{"formula": "hydroxylated α-cristobalite SiO2(101) (single silanols, 4.9 OH/nm²)", "case": "band of the symmetric C-H stretch of CH3 bonded to C (3 modes per cell) at the reacting site after the step O-H* + Hf(NEtMe)4 → O-Hf(NEtMe)3* + HNEtMe, in-plane cell area of 1.6 nm²", "xc": "r2SCAN+rVV10", "remark": "such values missed their lab check in r2SCAN+rVV10; the product may have lower forms", "harmonic wavenumber of the lowest mode in the band [1/cm]": 3009, "harmonic frequency ω of the band's highest-frequency mode [1/cm]": 3015}
{"formula": "Si(100)-(2×1):Br with one Br bonded to each Si of every dimer", "case": "band of the Si-Br stretch of Br bonded to Si (mixed with the motion of the slab's own bonds; 8 modes per cell), in-plane cell area of 1.2 nm²", "xc": "r2SCAN+rVV10", "remark": "less sure, as it couples to atoms that were held", "harmonic wavenumber of the lowest mode in the band [1/cm]": 437, "harmonic frequency ω of the band's highest-frequency mode [1/cm]": 490, "harmonic frequency (E ⊥ surface) [1/cm]": 490, "harmonic vibrational frequency (E ∥ surface) [1/cm]": 462}